Simulation summary

* 4H-SiC (P63mc), K on C's site, on the 2b site with 4 Si neighbours at a mean 1.88 Å: DFT-HSE06 d_min(K–Si), q = +2 2.62 Å, off-centre displacement of the K atom at charge +2 0.06 Å, d_min(K–Si), q = +1 2.65 Å, off-centre displacement of the K atom at charge +1 0.02 Å, d_min(K–Si), q = 0 2.42 Å, off-centre displacement of the K atom at charge 0 0.90 Å